| Crystal | Symmetry | Case | Method | Remark | Result |
|---|---|---|---|---|---|
| baddeleyite (zirconium dioxide) | - | Re(Zr) defect, net spin 0 μB at charge -3 and 1 μB at charge -4, in a metastable form at charge -3 | r2SCAN meta-GGA | one charge is never the lowest (negative U); a lower electronic state was found; the host also self-traps holes; such barriers missed their lab check, and real ones can be far lower | Marcus capture barrier (hole capture at charge -4) 1.67 eV |
| pristine Cu(111) compared to a-SiO2 with a surface OH density of 4.1 per nm² | - | initial uptake of bis(cyclopentadienyl)cobalt after the inhibitor aniline (100 Pa; a layer with a one-molecule gap in each cell wherever it stays), precursor at 10 Pa | transition-state theory on r²SCAN+rVV10 (no better than guessing on published processes) | this method missed its lab check on sticking probabilities; first steps on ideal surfaces, not a film's selectivity; one patch of a glass that a learned potential made; the slab has a lower form; this approach missed its lab check on selectivity; uptake on Cu(111) is rough | log10 of the uptake rate on Cu(111) over that on SiO2 (150 °C) -26.6; log10 of the uptake rate on Cu(111) over that on SiO2 (250 °C) -21.9; log10 of the uptake rate on Cu(111) over that on SiO2 (350 °C) 1.2 |
| oxygen vacancy in amorphous In–Ga–Zn–O (In:Ga:Zn = 3:1:2) | - | mean over sites | r2SCAN meta-GGA | a learned potential made the glass; not checked against measurements; the RPA puts such levels lower in energy; leaves out sites that trap nothing, so probably too deep for the whole film; some of its traps are shallow in r2SCAN, and may ionise in a larger cell | transition level below conduction band (+2/0) -0.50 eV; transition level below conduction band (+2/0, after any downhill hop at each charge) -0.66 eV; transition level below conduction band (+2/0, with both charges kept at one site) -0.35 eV |
| Si | Fd-3m | interstitial Mo at the 90° Shockley partial, Burgers vector 1/6⟨112⟩, line along ⟨110⟩, glide plane (111), core structure: glide set, with the double-period reconstruction, one defect per 15.4 Å of line | HSE06 on r²SCAN geometries | the same calculation in r2SCAN missed its lab check | binding energy to the dislocation (positive if they attract, charge 0) 0.37 eV; binding energy to the dislocation (positive if they attract, charge +1) 0.37 eV |
| 4H-silicon carbide | - | O(i)–As(Si) center, 4H polytype, charge +1, on the Si site with 4 C at 1.88 to 1.89 Å and the C site with 4 Si at 1.88 to 1.90 Å | r2SCAN meta-GGA | such values missed their lab check | initial-state C 1s binding-energy shift from the perfect crystal (one atom 1.0 Å from the defect's centre) 2.12 eV; initial-state C 1s binding-energy shift from the perfect crystal (one atom 2.3 Å from the defect's centre) 1.35 eV; initial-state Si 2p binding-energy shift from the perfect crystal (one atom 2.3 Å from the defect's centre) 0.53 eV; initial-state Si 2p binding-energy shift from the perfect crystal (one atom 2.5 Å from the defect's centre) 0.46 eV; initial-state C 1s binding-energy shift from the perfect crystal (one atom 2.6 Å from the defect's centre) 1.29 eV; initial-state Si 2p binding-energy shift from the perfect crystal (one atom 2.6 Å from the defect's centre) 0.25 eV |
| Sr2PbGe2 | Cmmm | r2SCAN structure, axes a < c < b | r²SCAN + Boltzmann transport with a constant mean free path | not checked against measurements | transverse orbital magnetoresistance Δρ/ρ (averaged over three axes, with field times mean free path at 100 T nm) 1.9 %; transverse orbital magnetoresistance Δρ/ρ (averaged over three axes, with field times mean free path at 1000 T nm) 46 %; longitudinal orbital magnetoresistance Δρ/ρ (averaged over three axes, with field times mean free path at 100 T nm) 0.36 %; longitudinal orbital magnetoresistance Δρ/ρ (averaged over three axes, with field times mean free path at 1000 T nm) 6.7 % |
| the fcc Rh(111) / 7.1 F atoms per nm² / fcc Rh(111) junction | - | listed from the bottom up, close-packed rows parallel, the two leads aligned | DFT (PBEsol) | the same calculation in r2SCAN missed its lab check; an idealized interface | work of separation (at the weakest cut) 2.48 J/m² |
| model SiOCH: methylated a-SiO2, 2.8 Si-CH3 nm⁻², 1.4 OH nm⁻² | - | reaction O-H* + SiH2(NEt2)2 → O-SiH(NEt2)2* + H2 (SiH2(NEt2)2 = bis(diethylamino)silane), 1.45 nm² cell | HSE06-D3(BJ)//r²SCAN+rVV10 | r2SCAN+rVV10 missed its lab check on barriers; one patch of a glass that a learned potential made; the slab may have a lower form | activation barrier (from the adsorbed state) 1.59 eV; transition-state energy (relative to the separated reactants) 0.50 eV |
| near-interface regular oxygen atom, a-HfO2 on a-InGaZn4O7 | - | 3.1 Å into the amorphous HfO2 from interface 2, total charge +1, reaction: O-H → H on another O, sought towards the channel's middle | r2SCAN meta-GGA | one path at one site in one model; the products have a lower arrangement; not checked against measurements | reverse barrier 0.22 eV; reaction energy (final less initial state) 0.01 eV |
| amorphous oxide with a metal composition of In:Ga:Zn = 1:3:6 | - | Zn atom (bonded to 4 O; 3.81 Å from the defect) at an O vacancy holding two H (charge 0; as two H on metals; the missing O was bonded to 1 Ga and 3 Zn; nearest metals Zn at 2.0 Å, Zn at 2.1 Å, Ga at 2.6 Å, Zn at 2.8 Å and Zn at 3.3 Å) | r2SCAN meta-GGA | such values missed their lab check; a learned potential made the glass | quadrupole coupling C_Q of ⁶⁷Zn -31.2 MHz; field-gradient asymmetry η 0.76 |
| N on O's site in amorphous Ga-Zn oxide (Ga:Zn = 5:1) | - | charge +1, as N bonded to an O, with O bonded to Ga at 2.04 Å, Zn at 2.27 Å, and N bonded to Ga at 1.89 Å, Ga at 1.94 Å, Ga at 2.04 Å | r2SCAN meta-GGA | a learned potential made the glass | O-N bond length 1.484 Å; highest harmonic wavenumber of the defect's atoms, with the host held 834 cm-1; Bader charge of that O -0.83 e; Bader charge of that N -0.95 e |
| wurtzite AlN with 12.5% Zn and 12.5% Hf on the cation sublattice | - | stress-free, one quasi-random Al36Zn6Hf6N48 cell | r²SCAN+rVV10 | this method missed its lab check | optical permittivity perpendicular to c 4.83; optical permittivity along c 5.10 |
| Al2O3 on In-terminated InP(001) | - | O atom (bonded to 2 Al at 1.72 to 1.81 Å with an angle of 137°; 2.7 Å into the amorphous Al2O3 from the interface) in a stack | HSE06 hybrid DFT | one small model of the interface | intrinsic-atomic-orbital (IAO) charge of O (ground state) -0.94 e |
| gas-phase reaction ZrBr3 → ZrBr2 + Br | - | - | r²SCAN+rVV10//PBE0-D3(BJ) | not checked against measurements; a ground state's spin is unsure | reaction enthalpy at 298 K 447.6 kJ/mol |
| amorphous oxide with a metal composition of In:Ga:Zn = 2:3:1 | - | Ga atom (neighbours O at 1.84, 2.00, 2.03 and 2.10 Å; H at 1.61 Å; nearest metal In at 3.08 Å; 1.61 Å from the defect) at an O vacancy holding one H (charge +1; as H on metal; the missing O was bonded to 1 In and 2 Ga; nearest metals Ga at 1.8 Å, In at 2.2 Å, Ga at 2.9 Å, Ga at 3.4 Å and Ga at 3.6 Å) | HSE06 on r²SCAN geometries | such values missed their lab check; a learned potential made the glass; includes a lasting rearrangement of the glass | quadrupole coupling C_Q of ⁷¹Ga -28.8 MHz; field-gradient asymmetry η 0.38 |
| adsorbed HCN on Al-terminated θ-CuAl2(001) | - | - | RPBE//rev-vdW-DF2 | the same calculation in rev-vdW-DF2 missed its lab check; the surface itself rearranges | adsorption energy (negative if bound) -1.10 eV; formation energy (against CH4(g), NH3(g) and H2(g)) 2.10 eV |
| Ru (ruthenium) | P63/mmc | Ga replacing Ru at the 1/3⟨11-20⟩(0001) edge dislocation, Burgers vector 1/3⟨11-20⟩, line along ⟨1-100⟩, glide plane (0001), one defect per 9.3 Å of line | RPBE on PBEsol geometries | the same calculation in r2SCAN missed its lab check in other metals | binding energy to the dislocation (positive if they attract) 1.24 eV |
| clean TiN(100) surface | - | reaction Ru(tmm)(CO)3 → Ru(tmm)(CO)2* + CO* (Ru(tmm)(CO)3 = tricarbonyl(trimethylenemethane)ruthenium) at a full inhibitor layer of pivalic acid (bound by tBuCOOH → C5H9O2* + ½ H2; 3.9 per nm²), 1.78 nm² cell, gas at 10 Pa | transition-state theory on rev-vdW-DF2//r²SCAN+rVV10 | not checked against measurements; from a constrained structure, not a true saddle; its electronic state is in doubt; the reference layer relaxed to a lower form; with estimated vibrations | Arrhenius activation energy of the reaction from the adsorbed state (250 °C) 6.11 eV; log10 of the rate constant of the reaction from the adsorbed state in s⁻¹ (250 °C) -47.5 |
| SiO2/GaN (polar faces) | - | O atom (bonded to 1 Si at 1.64 Å and 2 Ga at 1.94 to 2.10 Å; 0.6 Å into the amorphous SiO2 from the interface at the Ga face (0001) of GaN) in a stack | HSE06 ΔSCF | atoms' shifts narrowly missed their lab check; one small model of the interface | core-level O 1s binding-energy shift (relative to the mean line inside the amorphous SiO2) -0.69 eV |
| cubic CsHgCl3 | - | r2SCAN structure | r²SCAN + spin-orbit coupling | without dispersion, so weakly bound layers or chains may lie too far apart; its Fermi surface is small, so slight doping could change this greatly; it has a gap, or nearly one, in some functional, so may be no metal | product ρλ of resistivity and mean free path (constant mean free path) 567 ×10⁻¹⁶ Ω m² |
| monoclinic hafnia | - | Mo(i) defect, net spin 1 μB at charge +3 and 2 μB at charge +2, in a metastable form at charge +3 | HISS | the host also self-traps holes; such barriers missed their lab check, and real ones can be far lower | classical capture barrier from the configuration-coordinate curves (hole capture at charge +2) 1.09 eV; Marcus capture barrier (hole capture at charge +2) 1.02 eV |
| a free-standing (101) film of 6 cation layers cut from rutile (P42/mnm) TiO2 | - | 2×1 cell, with 2 × (O replaced by 2 F) on each face per 50 Å² cell | LDA on r²SCAN+rVV10 geometries | not checked against measurements | surface energy (mean of both faces, relative to the crystal and free HF and H2O at 0 K) 0.0 J/m²; energy change from the bare film (per O replaced by 2 F, taking up HF and giving off H2O, negative if favorable) -2.089 eV; magnitude of the difference between its faces' vacuum levels 0.00 eV |
| reaction NbCl5* + H* → NbCl4* + HCl* on Si-terminated NbSi2(10-12) | - | - | harmonic transition-state theory on rev-vdW-DF2 | this method missed its lab check on barriers; a lower path, on which other bonds change too, may exist | log10 of the forward rate constant in s⁻¹ (200 °C, per site at unit coverages) -7.9; log10 of the forward rate constant in s⁻¹ (300 °C, per site at unit coverages) -4.1; log10 of the forward rate constant in s⁻¹ (400 °C, per site at unit coverages) -1.5; log10 of the backward rate constant in s⁻¹ (300 °C, per site at unit coverages) 2.3 |
| adsorbed SiClF2 on Si-terminated Mo3Si(110) | - | - | r²SCAN+rVV10//rev-vdW-DF2 | the same calculation in rev-vdW-DF2 missed its lab check | formation energy (against HF(g), SiH4(g), HCl(g) and H2(g)) -4.62 eV |